Computed values

Calculations on a single gas-phase pair of neutral La and W atoms (pair energy minus the sum of the isolated-atom energies, lowest state found) with scalar-relativistic MP2 (remark: not checked against measurements; lacks spin-orbit coupling, which matters here) yield an interatomic potential energy U(r) at r = 1.1 Å of 192.4 eV, an interatomic potential energy U(r) at r = 1.2 Å of 121.6 eV, an interatomic potential energy U(r) at r = 1.3 Å of 76.22 eV, an interatomic potential energy U(r) at r = 1.4 Å of 46.74 eV, an interatomic potential energy U(r) at r = 1.5 Å of 27.40 eV and an interatomic potential energy U(r) at r = 2 Å of -2.357 eV.
With scalar-relativistic CCSD(T), we obtain for a single gas-phase pair of neutral Nb and Au atoms (pair energy minus the sum of the isolated-atom energies, lowest state found) (remark: not checked against measurements) an interatomic potential energy U(r) at r = 0.35 Å of 10854.7 eV, an interatomic potential energy U(r) at r = 0.8 Å of 695.4 eV, an interatomic potential energy U(r) at r = 0.9 Å of 417.7 eV, an interatomic potential energy U(r) at r = 1 Å of 255.7 eV, an interatomic potential energy U(r) at r = 1.1 Å of 159.3 eV and an interatomic potential energy U(r) at r = 1.2 Å of 100.5 eV.
Calculations on a single gas-phase pair of neutral Nb and La atoms (pair energy minus the sum of the isolated-atom energies, lowest state found) with scalar-relativistic CCSD(T) (remark: not checked against measurements; less sure, as one determinant describes the pair poorly) yield an interatomic potential energy U(r) at r = 2 Å of -1.162 eV and an interatomic potential energy U(r) at r = 2.2 Å of -2.679 eV.
With scalar-relativistic LDA, we obtain for an isolated pair of neutral N and Xe atoms (lowest electronic state found, relative to the separate atoms) (remark: not checked against measurements) an interatomic potential energy U(r) at r = 1.1 Å of 44.32 eV, an interatomic potential energy U(r) at r = 1.2 Å of 27.17 eV, an interatomic potential energy U(r) at r = 1.3 Å of 16.49 eV, an interatomic potential energy U(r) at r = 1.4 Å of 9.940 eV, an interatomic potential energy U(r) at r = 1.5 Å of 5.980 eV and an interatomic potential energy U(r) at r = 1.6 Å of 3.630 eV.
Calculations on a single gas-phase pair of neutral Li and Ar atoms (pair energy minus the sum of the isolated-atom energies, lowest state found) with scalar-relativistic MP2 (remark: not checked against measurements) yield an interatomic potential energy U(r) at r = 2 Å of 0.548 eV, an interatomic potential energy U(r) at r = 2.2 Å of 0.319 eV, an interatomic potential energy U(r) at r = 2.4 Å of 0.218 eV, an interatomic potential energy U(r) at r = 2.6 Å of 0.163 eV, an interatomic potential energy U(r) at r = 2.8 Å of 0.126 eV and an interatomic potential energy U(r) at r = 3 Å of 0.095 eV.
With scalar-relativistic CCSD(T), we obtain for a single gas-phase pair of neutral Fe and Cd atoms (pair energy minus the sum of the isolated-atom energies, lowest state found) (remark: not checked against measurements) an interatomic potential energy U(r) at r = 0.3 Å of 7988.8 eV, an interatomic potential energy U(r) at r = 0.35 Å of 5373.9 eV, an interatomic potential energy U(r) at r = 0.4 Å of 3743.6 eV, an interatomic potential energy U(r) at r = 0.45 Å of 2697.4 eV, an interatomic potential energy U(r) at r = 0.6 Å of 1053.8 eV and an interatomic potential energy U(r) at r = 0.7 Å of 587.8 eV.
Calculations on a single gas-phase pair of neutral Sb and Lu atoms (pair energy minus the sum of the isolated-atom energies, lowest state found) with scalar-relativistic PBE0 (remark: not checked against measurements) yield an interatomic potential energy U(r) at r = 1.5 Å of 35.14 eV, an interatomic potential energy U(r) at r = 1.6 Å of 23.20 eV, an interatomic potential energy U(r) at r = 1.8 Å of 9.487 eV, an interatomic potential energy U(r) at r = 2 Å of 2.726 eV, an interatomic potential energy U(r) at r = 2.2 Å of -0.538 eV and an interatomic potential energy U(r) at r = 2.4 Å of -1.874 eV.
Calculations on a single gas-phase pair of neutral O and Na atoms (pair energy minus the sum of the isolated-atom energies, lowest state found) with scalar-relativistic MP2 (remark: not checked against measurements) yield an interatomic potential energy U(r) at r = 1.4 Å of 1.401 eV, an interatomic potential energy U(r) at r = 1.5 Å of -0.353 eV and an interatomic potential energy U(r) at r = 1.6 Å of -1.417 eV.
With scalar-relativistic MP2, we obtain for a single gas-phase pair of neutral Y and Bi atoms (pair energy minus the sum of the isolated-atom energies, lowest state found) (remark: not checked against measurements; lacks spin-orbit coupling, which matters here) an interatomic potential energy U(r) at r = 1.1 Å of 198.0 eV, an interatomic potential energy U(r) at r = 1.2 Å of 134.1 eV, an interatomic potential energy U(r) at r = 1.3 Å of 92.21 eV, an interatomic potential energy U(r) at r = 1.4 Å of 63.54 eV, an interatomic potential energy U(r) at r = 1.5 Å of 43.73 eV and an interatomic potential energy U(r) at r = 1.6 Å of 29.65 eV.
With scalar-relativistic r2SCAN, we obtain for a single gas-phase pair of neutral Sc and Sn atoms (pair energy minus the sum of the isolated-atom energies, lowest state found) (remark: not checked against measurements) an interatomic potential energy U(r) at r = 1.2 Å of 73.48 eV, an interatomic potential energy U(r) at r = 1.3 Å of 49.42 eV, an interatomic potential energy U(r) at r = 1.4 Å of 33.18 eV, an interatomic potential energy U(r) at r = 1.5 Å of 21.93 eV, an interatomic potential energy U(r) at r = 1.6 Å of 14.27 eV and an interatomic potential energy U(r) at r = 1.8 Å of 5.513 eV.
With scalar-relativistic LDA, we obtain for a single gas-phase pair of neutral Cl and Br atoms (pair energy minus the sum of the isolated-atom energies, lowest state found) (remark: not checked against measurements) an interatomic potential energy U(r) at r = 1.1 Å of 69.85 eV, an interatomic potential energy U(r) at r = 1.2 Å of 43.50 eV, an interatomic potential energy U(r) at r = 1.3 Å of 26.14 eV, an interatomic potential energy U(r) at r = 1.4 Å of 14.84 eV, an interatomic potential energy U(r) at r = 1.5 Å of 7.575 eV and an interatomic potential energy U(r) at r = 1.6 Å of 2.948 eV.
Calculations on a single gas-phase pair of neutral Rh and Tl atoms (pair energy minus the sum of the isolated-atom energies, lowest state found) with scalar-relativistic PBE0 (remark: not checked against measurements; lacks spin-orbit coupling, which matters here) yield an interatomic potential energy U(r) at r = 1.8 Å of 7.319 eV, an interatomic potential energy U(r) at r = 2 Å of 1.484 eV, an interatomic potential energy U(r) at r = 2.2 Å of -0.930 eV and an interatomic potential energy U(r) at r = 2.4 Å of -1.821 eV.
Calculations on a single gas-phase pair of neutral Rb and Tl atoms (pair energy minus the sum of the isolated-atom energies, lowest state found) with scalar-relativistic LDA (remark: not checked against measurements; lacks spin-orbit coupling, which matters here) yield an interatomic potential energy U(r) at r = 3 Å of -0.493 eV.
With scalar-relativistic Hartree-Fock, we obtain for a single gas-phase pair of neutral Si and Ag atoms (pair energy minus the sum of the isolated-atom energies, lowest state found) (remark: not checked against measurements) an interatomic potential energy U(r) at r = 0.5 Å of 1230.9 eV, an interatomic potential energy U(r) at r = 0.6 Å of 706.8 eV, an interatomic potential energy U(r) at r = 0.7 Å of 433.5 eV, an interatomic potential energy U(r) at r = 0.8 Å of 275.4 eV, an interatomic potential energy U(r) at r = 0.9 Å of 169.7 eV and an interatomic potential energy U(r) at r = 1 Å of 103.8 eV.
Calculations on an isolated pair of neutral I and W atoms (lowest electronic state found, relative to the separate atoms) with scalar-relativistic MP2 (remark: not checked against measurements; lacks spin-orbit coupling, which matters here) yield an interatomic potential energy U(r) at r = 2 Å of 1.432 eV, an interatomic potential energy U(r) at r = 2.2 Å of -1.789 eV and an interatomic potential energy U(r) at r = 2.4 Å of -2.973 eV.
Calculations on a single gas-phase pair of neutral Sr and Xe atoms (pair energy minus the sum of the isolated-atom energies, lowest state found) with scalar-relativistic Hartree-Fock (remark: not checked against measurements) yield an interatomic potential energy U(r) at r = 2.4 Å of 4.260 eV, an interatomic potential energy U(r) at r = 2.6 Å of 2.519 eV, an interatomic potential energy U(r) at r = 2.8 Å of 1.559 eV, an interatomic potential energy U(r) at r = 3 Å of 1.022 eV, an interatomic potential energy U(r) at r = 3.25 Å of 0.652 eV and an interatomic potential energy U(r) at r = 3.5 Å of 0.442 eV.
With scalar-relativistic Hartree-Fock, we obtain for an isolated pair of neutral Cs and Tl atoms (lowest electronic state found, relative to the separate atoms) (remark: not checked against measurements) an interatomic potential energy U(r) at r = 0.9 Å of 614.7 eV, an interatomic potential energy U(r) at r = 1 Å of 392.7 eV and an interatomic potential energy U(r) at r = 1.1 Å of 254.7 eV.
With scalar-relativistic MP2, we obtain for a single gas-phase pair of neutral He and Ta atoms (pair energy minus the sum of the isolated-atom energies, lowest state found) (remark: not checked against measurements; lacks spin-orbit coupling, which matters here) an interatomic potential energy U(r) at r = 1.2 Å of 8.360 eV, an interatomic potential energy U(r) at r = 1.3 Å of 5.287 eV, an interatomic potential energy U(r) at r = 1.4 Å of 3.375 eV, an interatomic potential energy U(r) at r = 1.5 Å of 2.205 eV, an interatomic potential energy U(r) at r = 1.6 Å of 1.501 eV and an interatomic potential energy U(r) at r = 1.8 Å of 0.830 eV.
With scalar-relativistic Hartree-Fock, we obtain for a single gas-phase pair of neutral Ar and I atoms (pair energy minus the sum of the isolated-atom energies, lowest state found) (remark: not checked against measurements) an interatomic potential energy U(r) at r = 1.2 Å of 90.20 eV, an interatomic potential energy U(r) at r = 1.3 Å of 62.64 eV, an interatomic potential energy U(r) at r = 1.4 Å of 43.77 eV, an interatomic potential energy U(r) at r = 1.5 Å of 31.04 eV, an interatomic potential energy U(r) at r = 1.6 Å of 22.48 eV and an interatomic potential energy U(r) at r = 1.8 Å of 12.28 eV.
With scalar-relativistic PBE0, we obtain for a single gas-phase pair of neutral Y and La atoms (pair energy minus the sum of the isolated-atom energies, lowest state found) (remark: not checked against measurements) an interatomic potential energy U(r) at r = 0.35 Å of 8407.6 eV, an interatomic potential energy U(r) at r = 0.4 Å of 5763.2 eV, an interatomic potential energy U(r) at r = 0.45 Å of 4132.2 eV, an interatomic potential energy U(r) at r = 0.5 Å of 3062.2 eV, an interatomic potential energy U(r) at r = 0.6 Å of 1756.8 eV and an interatomic potential energy U(r) at r = 0.7 Å of 1023.2 eV.
Calculations on a single gas-phase pair of neutral Tc and Pd atoms (pair energy minus the sum of the isolated-atom energies, lowest state found) with scalar-relativistic Hartree-Fock (remark: not checked against measurements) yield an interatomic potential energy U(r) at r = 1.3 Å of 49.12 eV, an interatomic potential energy U(r) at r = 1.4 Å of 32.21 eV, an interatomic potential energy U(r) at r = 1.5 Å of 22.02 eV, an interatomic potential energy U(r) at r = 1.6 Å of 15.12 eV, an interatomic potential energy U(r) at r = 1.8 Å of 6.221 eV and an interatomic potential energy U(r) at r = 2 Å of 2.111 eV.
With scalar-relativistic r2SCAN, we obtain for a single gas-phase pair of neutral F and Mg atoms (pair energy minus the sum of the isolated-atom energies, lowest state found) (remark: not checked against measurements) an interatomic potential energy U(r) at r = 1.5 Å of -3.742 eV.
Calculations on a single gas-phase pair of neutral Cu and I atoms (pair energy minus the sum of the isolated-atom energies, lowest state found) with scalar-relativistic CCSD(T) (remark: not checked against measurements) yield an interatomic potential energy U(r) at r = 0.3 Å of 9367.5 eV, an interatomic potential energy U(r) at r = 0.5 Å of 2239.3 eV, an interatomic potential energy U(r) at r = 0.6 Å of 1220.3 eV, an interatomic potential energy U(r) at r = 0.8 Å of 438.4 eV, an interatomic potential energy U(r) at r = 0.9 Å of 264.5 eV and an interatomic potential energy U(r) at r = 1 Å of 159.8 eV.
With scalar-relativistic CCSD(T), we obtain for a single gas-phase pair of neutral Ru and Pd atoms (pair energy minus the sum of the isolated-atom energies, lowest state found) (remark: not checked against measurements) an interatomic potential energy U(r) at r = 1.6 Å of 9.697 eV.
With scalar-relativistic CCSD(T), we obtain for a single gas-phase pair of neutral Sr and Tl atoms (pair energy minus the sum of the isolated-atom energies, lowest state found) (remark: not checked against measurements; lacks spin-orbit coupling, which matters here) an interatomic potential energy U(r) at r = 1.8 Å of 14.80 eV, an interatomic potential energy U(r) at r = 2 Å of 7.714 eV, an interatomic potential energy U(r) at r = 2.2 Å of 3.969 eV, an interatomic potential energy U(r) at r = 2.4 Å of 1.985 eV, an interatomic potential energy U(r) at r = 2.6 Å of 0.980 eV and an interatomic potential energy U(r) at r = 2.8 Å of 0.346 eV.
With scalar-relativistic PBE0, we obtain for a single gas-phase pair of neutral Ca and Ru atoms (pair energy minus the sum of the isolated-atom energies, lowest state found) (remark: not checked against measurements) an interatomic potential energy U(r) at r = 0.25 Å of 9221.4 eV, an interatomic potential energy U(r) at r = 0.3 Å of 6140.2 eV, an interatomic potential energy U(r) at r = 0.35 Å of 4178.9 eV, an interatomic potential energy U(r) at r = 0.4 Å of 2901.8 eV, an interatomic potential energy U(r) at r = 0.45 Å of 2085.2 eV and an interatomic potential energy U(r) at r = 0.5 Å of 1536.9 eV.
Calculations on a single gas-phase pair of neutral K and Tl atoms (pair energy minus the sum of the isolated-atom energies, lowest state found) with scalar-relativistic r2SCAN (remark: not checked against measurements; lacks spin-orbit coupling, which matters here) yield an interatomic potential energy U(r) at r = 1.6 Å of 19.32 eV, an interatomic potential energy U(r) at r = 1.8 Å of 9.711 eV, an interatomic potential energy U(r) at r = 2 Å of 4.836 eV, an interatomic potential energy U(r) at r = 2.2 Å of 2.292 eV, an interatomic potential energy U(r) at r = 2.4 Å of 0.966 eV and an interatomic potential energy U(r) at r = 2.6 Å of 0.303 eV.
With scalar-relativistic MP2, we obtain for a single gas-phase pair of neutral Be and I atoms (pair energy minus the sum of the isolated-atom energies, lowest state found) (remark: not checked against measurements) an interatomic potential energy U(r) at r = 0.125 Å of 9673.0 eV, an interatomic potential energy U(r) at r = 0.15 Å of 7066.8 eV, an interatomic potential energy U(r) at r = 0.2 Å of 4173.3 eV, an interatomic potential energy U(r) at r = 0.25 Å of 2632.2 eV, an interatomic potential energy U(r) at r = 0.35 Å of 1206.2 eV and an interatomic potential energy U(r) at r = 0.4 Å of 872.4 eV.
With scalar-relativistic ωB97M-V, we obtain for an isolated pair of neutral Be and S atoms (lowest electronic state found, relative to the separate atoms) (remark: not checked against measurements) an interatomic potential energy U(r) at r = 0.7 Å of 73.96 eV, an interatomic potential energy U(r) at r = 0.8 Å of 49.24 eV, an interatomic potential energy U(r) at r = 0.9 Å of 33.08 eV, an interatomic potential energy U(r) at r = 1 Å of 21.14 eV, an interatomic potential energy U(r) at r = 1.1 Å of 12.21 eV and an interatomic potential energy U(r) at r = 1.2 Å of 5.923 eV.
Calculations on a single gas-phase pair of neutral O and Zn atoms (pair energy minus the sum of the isolated-atom energies, lowest state found) with scalar-relativistic r2SCAN (remark: not checked against measurements) yield an interatomic potential energy U(r) at r = 1.5 Å of -0.990 eV and an interatomic potential energy U(r) at r = 1.6 Å of -1.528 eV.
With scalar-relativistic LDA, we obtain for a single gas-phase pair of neutral Na and Rh atoms (pair energy minus the sum of the isolated-atom energies, lowest state found) (remark: not checked against measurements) an interatomic potential energy U(r) at r = 0.5 Å of 961.9 eV, an interatomic potential energy U(r) at r = 0.6 Å of 533.9 eV, an interatomic potential energy U(r) at r = 0.7 Å of 316.1 eV, an interatomic potential energy U(r) at r = 0.8 Å of 195.8 eV, an interatomic potential energy U(r) at r = 0.9 Å of 123.9 eV and an interatomic potential energy U(r) at r = 1 Å of 78.07 eV.
Calculations on a single gas-phase pair of neutral Cd and In atoms (pair energy minus the sum of the isolated-atom energies, lowest state found) with scalar-relativistic r2SCAN (remark: not checked against measurements) yield an interatomic potential energy U(r) at r = 0.35 Å of 8953.2 eV, an interatomic potential energy U(r) at r = 0.4 Å of 6188.1 eV, an interatomic potential energy U(r) at r = 0.45 Å of 4480.8 eV, an interatomic potential energy U(r) at r = 0.5 Å of 3341.1 eV, an interatomic potential energy U(r) at r = 0.6 Å of 1905.1 eV and an interatomic potential energy U(r) at r = 0.7 Å of 1094.9 eV.